Calculated properties

[r2SCAN + T-matrix and Boltzmann transport] wurtzite InN (space group P6_3mc), point defect Y_{In}, neutral defects, 1 × 10²⁰ cm⁻³, directionally averaged (remark: this method missed its lab check): lattice thermal conductivity at 200 K = 132 W/(m K), lattice thermal conductivity at 400 K = 64.4 W/(m K), lattice thermal conductivity at 600 K = 41.4 W/(m K)
[DFT (PBEsol)] Lu2Au2In (space group P4/mbm) (remark: the lattice has imaginary phonons at 295 K in one or more functionals): lattice constant a = 7.7465 Å, lattice constant c = 3.6036 Å
[RPBE//rev-vdW-DF2] Al(C2H5)I2(ads) → AlI2(ads) + C2H5(ads) on Al/Cu-terminated θ CuAl2(101): activation barrier from the adsorbed reactant = 0.77 eV, energy of the transition state relative to the gas-phase reactant = 0.00 eV
[RPBE ΔSCF on r2SCAN+rVV10 geometries] clean C54-TiSi2(001), surface Ti atom (bonded to 8 Si, and to S of the adsorbate; level with the adsorbate-free surface's top heavy atom) beside intact adsorbed COS, surface coverage 0.64 nm⁻² (remark: its lab check passed, but had no case like this; the thin slab distorts; the surface is metastable, as it has a lower form; partly dissociated, with a bond stretched by over 18%; its calibration, in a metal, may not carry over): core-level Ti 2p3/2 binding energy (from the Fermi level, calibrated to one measured line) = 453.85 eV
[r2SCAN+rVV10] am-Al2O3 with a surface F concentration of 7.2 at./nm², surface Al atom (bonded to 4 O and F, and to O of the adsorbate; 1.9 Å below the adsorbate-free surface's top heavy atom) beside intact adsorbed CO2, surface coverage 0.90 nm⁻² (remark: one small patch, and a learned potential made the glass; the surface is metastable, as it has a lower form): shortest bond length Al-O = 1.82 Å, longest bond length Al-O = 1.99 Å, bond length Al-F = 1.82 Å, bond length Al-O (to the adsorbate) = 2.10 Å
[RPBE//r2SCAN+rVV10] initially bare tetragonal SrTiO3(001), SrO-ended, after replacing 7.4 O per nm² by 2 Cl each, reaction O(surface) + Cl2(g) → 2 Cl(surface) + 1/2 O2(g), 1.21 nm² cell (remark: not checked against measurements; a rebuilt layer, which a real surface needn't reach): mean reaction energy (from zero up to this coverage) = -1.26 eV
[HISS] an N vacancy near the interface of SiO2 on GaN(1-100), 1.8 Å into the GaN from interface 2, at a site bonded to 4 Ga, Fermi level at the VBM of GaN, against N2 molecules (remark: one site in one model; the defect moves or rebonds away from this site; a charge may be bound only by the small cell; not checked against measurements): formation energy (charge +3) = -3.73 eV
[HSE06 on r2SCAN geometries] a-InZnO (In:Zn = 5:1), In atom (bonded to 5 O at 2.07 to 2.29 Å), quenched, defect-free, sample ID 4 (remark: such values missed their lab check, which had only other elements; a learned potential made the glass; the sign means little, as η is near 1): quadrupole coupling C_Q of ¹¹⁵In = -144 MHz
[HISS] regular O atom (as a self-trapping site) near the interface of amorphous HfO2 on amorphous InGaZn4O7, 3.7 Å into the amorphous HfO2 from interface 1, at a site bonded to 2 Hf, Fermi level at the VBM of amorphous InGaZn4O7 (remark: one site in one model; not checked against measurements): formation energy from the neutral site as built (charge +2) = -3.27 eV, formation energy from the neutral site as built (charge +1) = -1.63 eV, formation energy from the neutral site as built (charge 0) = 0.00 eV
[DD-r2SCAN] 4H-SiC, As_{Si}–H_{i}, Si site with quasi-cubic stacking, spin magnetic moments of 1 μB in the +1 charge state and 0 μB in the 0 charge state, with the 0 state in a metastable atomic configuration (remark: one charge is never the lowest (negative U)): transition level above valence band (+1/0) = 1.51 eV, transition level below conduction band (+1/0) = 1.99 eV
[r2SCAN-D4//ωB97X-D3(BJ)] intermediate (IM) formed from RuCl2(CO)3 and SiF2 en route to the insertion product Ru(SiClF2)Cl(CO)3 in the gas phase, on the singlet surface, new bonds made with the old ones still present (remark: not checked against measurements): enthalpy at 298 K relative to the separated reactants = -233.3 kJ/mol
[r2SCAN meta-GGA] a-GaZnO (Ga:Zn = 5:1), O atom (bonded to 2 Ga and 1 Zn; 3.56 Å from the defect) at an O vacancy holding one H (charge +1; as H on metal; the missing O was bonded to 3 Ga; nearest metals Ga at 1.9 Å, Ga at 2.0 Å, Ga at 2.3 Å, Ga at 3.4 Å and Ga at 3.4 Å) (remark: not checked against measurements; a learned potential made the glass; without the cell's charged background, about 0.2 eV higher per unit of positive charge; with the core hole its sign may differ): initial-state O 1s binding-energy shift (relative to its element's mean in the defect-free film) = 0.01 eV, initial-state O 1s binding-energy shift (relative to the same atom without the defect) = 0.18 eV
[transition-state theory on r2SCAN+rVV10] (101) face of α-cristobalite (SiO2) bearing 4.9 single silanols (≡Si–OH) per square nanometre, reaction O-BH2* + H2O → O-BH(OH)* + H2 (co-reactant's ligand exchange; following O-H* + BH3 → O-BH2* + H2; the grafted B is bonded to one O of the surface), simulation cell of area 1.63 nm² (remark: this method missed its lab check on barriers): log10 of the rate constant of crossing the barrier in s⁻¹ (from the adsorbed state, 300 °C) = 6.7, log10 of the rate constant of crossing the barrier in s⁻¹ (from the adsorbed state, 400 °C) = 7.5
[RPBE//r2SCAN+rVV10] bare InP(110), reaction Ti(NMe2)4 → Ti(NMe2)3* + NMe2* (dissociative adsorption), 1.47 nm² cell (remark: not checked against measurements): adsorption energy before reaction (negative if bound) = 0.91 eV, reaction energy (from the separated reactants to the product) = 0.94 eV, reaction energy (from the separated reactants to the product, at the best site found) = 1.16 eV
[DD-r2SCAN] rutile GeO2 (space group P42/mnm), As on Ge's site next to Si on Ge's site, in its lowest form at each charge (remark: not checked against measurements): relaxation volume (charge +1, Fermi level at the valence band top) = -5.2 Å³, relaxation volume (charge +1, Fermi level at the conduction band bottom) = 3.2 Å³, slope of the formation energy with tensile biaxial strain in the (001) plane (charge +1, Fermi level at the valence band top) = 77 meV/%, slope of the formation energy with tensile strain under uniaxial stress along [100] (charge +1, Fermi level at the valence band top) = 20 meV/%
[HISS] m-ZrO2, point defect N_{O}, O site surrounded by 3 Zr atoms averaging 2.09 Å away, m_tot(q = +4) = 1 μB, m_tot(q = +3) = 0 μB, q = +3 not in its ground-state configuration (remark: it has rearranged away from the named sites; one charge is never the lowest (negative U); such values missed their lab check): emission width at 0 K (electron capture at charge +4) = 0.53 eV
[r2SCAN ΔSCF on r2SCAN+rVV10 geometries] clean Ta(110), C atom (bonded to H and 2 C, and to Ta of the surface; one of 2 alike) of intact adsorbed HfCp(NMe2)3, surface coverage 0.81 nm⁻² (remark: its lab check passed, but had no case like this; partly dissociated, with a bond stretched by over 18%): core-level C 1s binding energy (from the Fermi level, calibrated to one measured line) = 284.64 eV
[transition-state theory on r2SCAN+rVV10] As2Se3 glass, reaction Se-Se + HF → Se-F + H-Se of one molecule with one Se-Se bond, at one 2.35 Å bond picked for a low transition state, for a low product and as typical, with the attacked Se bonded to 1 Se and 1 As, and the leaving Se to 1 Se and 1 As at an angle of 101° to the bond (remark: not checked against measurements; a learned potential made the glass; other bonds change too; the highest of 2 saddles; the attacked bond doesn't fully break; no tunnelling or back reaction): log10 of the prefactor in s⁻¹ (including the zero-point term, 25 °C) = 13.6, log10 of the rate constant in s⁻¹ (once the molecule is beside the bond, 400 °C) = -1.7, log10 of the rate per bond in s⁻¹ (in equilibrium with the gas at 1 bar, 400 °C) = -6.0, log10 of the prefactor in s⁻¹ (including the zero-point term, 400 °C) = 12.9, log10 of the rate constant in s⁻¹ (once the molecule is beside the bond, 900 °C) = 4.3, log10 of the rate per bond in s⁻¹ (in equilibrium with the gas at 1 bar, 900 °C) = -0.7
[r2SCAN with HSE06 band edges] orthorhombic PbZrO3 (space group Pbam), point defect Ru_{i} (remark: a lower state may be missing; such peaks were too low in GaN): emission peak if radiative (hole capture at charge +1) = 1.44 eV
[r2SCAN+rVV10//rev-vdW-DF2] the reaction cyclo[C(CH2CH3)CH2CH2CHCH]* → EtCpH* + H* on Ir(100), EtCpH: 1-ethylcyclopentadiene (remark: not checked against measurements): reaction energy (each species adsorbed separately) = -0.98 eV
[RPBE on rescaled r2SCAN geometries] tetragonal Pt2Si (space group I4/mmm), unsupported 0.4-nm-thick nanosheet with (001) faces, made, atomic layers: 3, termination: Si on both faces: density of states at the Fermi level = 0.136 states/(eV atom)
[r2SCAN meta-GGA] a-InGaO (In:Ga = 2:1), 24 Ga atoms, quenched, defect-free, sample ID 8 (remark: not checked against measurements; a learned potential made the glass): standard deviation over atoms of the initial-state Ga 1s shift = 0.20 eV, lowest initial-state Ga 1s binding-energy shift (relative to their mean) = -0.38 eV, highest initial-state Ga 1s binding-energy shift (relative to their mean) = 0.67 eV
[RPBE on rescaled r2SCAN geometries] tetragonal Al3Zr (space group I4/mmm), unsupported nanowire of diameter 1.36 nm with its axis along [110], made, D0₂₃ structure, 48 atoms per repeat unit, composition Al36Zr12, 300 K, current along the wire axis (remark: not checked against measurements; functionals differ widely on its moments; its moments gain little, and may vanish with more k-points): ballistic conductance (Fermi level shifted by -0.2 eV) = 4.98 G₀, ballistic conductance (Fermi level shifted by -0.1 eV) = 4.54 G₀, ballistic conductance (Fermi level shifted by +0.1 eV) = 6.29 G₀, ballistic conductance (Fermi level shifted by +0.2 eV) = 5.16 G₀
[r2SCAN molecular dynamics] HBr/Si(100) at a coverage of 3.4 HBr per nm² (starting from the clean p(2×2) buckled-dimer surface), recoil ejection of H from the surface, 1.18 nm² slab at 0 K, H launched at 3.719 eV along the outward normal from 0.62 Å below the top atom, 1 bond to substrate Si, single run: magnetic moment within the H's atomic spheres (at 2.13 fs) = 0.00 μB, magnetic moment within the H's atomic spheres (at 4.96 fs) = 0.00 μB, magnetic moment within the H's atomic spheres (at 9.25 fs) = 0.33 μB, magnetic moment within the H's atomic spheres (at 15.35 fs) = 0.36 μB
[rev-vdW-DF2] bare NiAl(110), ordered monolayer of the thiol C7H8S (R-SH → RS* + ½ H2, R = benzyl) (remark: not checked against measurements; a small difference, which magnifies errors): reaction energy per added molecule (on going from 3.46 to 4.33 per nm², negative if favourable) = -1.6 eV
[transition-state theory with Eckart tunneling on r2SCAN-D4//ωB97X-D3(BJ)] gas-phase reaction of NiCl2 with CH3CH2I giving the oxidative-addition product Ni(C2H5)Cl2I (remark: the same calculation in ωB97M-V missed its lab check on rates; may be far slower at low pressure; backside and radical paths weren't searched): log10 of the rate constant in cm³ molecule⁻¹ s⁻¹ (100 °C, high-pressure limit) = -18.3, log10 of the rate constant in cm³ molecule⁻¹ s⁻¹ (200 °C, high-pressure limit) = -17.2, log10 of the rate constant in cm³ molecule⁻¹ s⁻¹ (300 °C, high-pressure limit) = -16.5, log10 of the rate constant in cm³ molecule⁻¹ s⁻¹ (400 °C, high-pressure limit) = -15.9
[ωB97X-D3(BJ)] product complex of the gas-phase ligand exchange Rh(hfac)(CO)2 + AlCl3 → RhCl(CO)2 + Al(hfac)Cl2, singlet; hfac: hexafluoroacetylacetonate: Rh-O distance (bond that the reaction breaks) = 4.66 Å, Rh-O Mayer bond order (bond that the reaction breaks) = 0.00, Al-Cl distance (bond that the reaction breaks) = 2.31 Å, Al-Cl Mayer bond order (bond that the reaction breaks) = 0.64, Rh-Cl distance (bond that the reaction forms) = 2.36 Å, Rh-Cl Mayer bond order (bond that the reaction forms) = 0.54
[r2SCAN meta-GGA] Mg at the coincidence interface of Ru(0001) with N-terminated TiN(111), most stable site, one solute atom per 1.01 nm², matched at 16:13 surface cells, rotated by 13.9°, TiN strained by 0.3% and 0.3% (remark: an idealized interface, with no sites tried inside the TiN): shortest Mg-N distance from the solute = 2.14 Å, shortest Mg-Ru distance from the solute = 2.72 Å, shortest Mg-Ti distance from the solute = 2.93 Å, Bader charge of the Mg solute = 1.66 e, Voronoi volume of the Mg solute = 12.9 Å³
[a mean-field microkinetic model on RPBE//rev-vdW-DF2 (worse than guessing on published processes)] thermal ALD of CoSi2 on Co/Si-terminated CoSi2(110) from Co(tmeda)Cl2, then SiH4, then H2, doses: 10 Pa for 2 s then 100 Pa for 10 s then 100 Pa for 10 s, with 5 s purges, tmeda: tetramethylethylenediamine (remark: this model missed its lab check; growth from the precursor alone may be false; the model has no sink for the precursor's carbon, so any that stays limits growth; some by-products' volatility is assumed; saturation is unsure, as dense layers rebuild the surface; no growth of CoSi2; that may be false, as this functional puts deposition too far uphill): net Co growth per cycle (200 °C) = 0.00 atoms/nm², net Si growth per cycle (200 °C) = 0.0071 atoms/nm², net Co growth per cycle (300 °C) = 0.00 atoms/nm², net Si growth per cycle (300 °C) = 0.0089 atoms/nm², net Co growth per cycle (400 °C) = 0.0057 atoms/nm², net Si growth per cycle (400 °C) = 0.011 atoms/nm²
[r2SCAN meta-GGA] fluorine-doped cubic SrTiO3 (space group Pm-3m), 2.08% O-site substitution, 1.0×10²¹ cm⁻³, periodic array of neutral dopants, at the undoped r2SCAN lattice, site symmetry 4/mmm (remark: not checked against measurements; forms that distort the whole host were lower): mean nearest-neighbor distance of F = 2.095 Å, displacement of F from the lattice site = 0.00 Å, mean nearest-neighbor distance of the replaced atom in the undoped host = 1.953 Å
[HSE06 ΔSCF on r2SCAN+rVV10 geometries] hydroxylated monoclinic HfO2 (-111) facet with 2.3 terminal OH and 2.3 μ-OH groups per nm², C atom (in C6H15O3Ti; bonded to H, O and 2 C; one of 2 alike) of the adsorbed product of the step O-Ti(OiPr)3* + H2O → O-Ti(OH)(OiPr)2* + iPrOH (earlier: Ti(OiPr)4 binds at O-H and loses OiPr as iPrOH), surface coverage 0.76 nm⁻² (remark: its lab check passed, but had no case like this; the product may have lower forms): core-level C 1s binding energy (from the vacuum level of the adsorbate-free surface, calibrated to one measured line) = 291.39 eV
[r2SCAN on HSE06 geometries] ordered Hf0.5Zr0.5O2 (space group Pc), Ti_{Hf}–H_{i}, polar orthorhombic phase, Hf and Zr in alternate (001) planes, charge -2, spin 1/2, about C1 symmetry, nucleus: H with 1 Zr at 1.96 Å, 1 Hf at 1.98 Å and 2 O at 2.13 to 2.15 Å, part of the defect, 2.59 Å from the atom with the most spin: isotropic ¹H hyperfine coupling a = -2.23 MHz, axial ¹H hyperfine coupling b (A∥ = a + 2b) = 4.84 MHz, net spin on the atom (in its Voronoi cell) = 0.007 electrons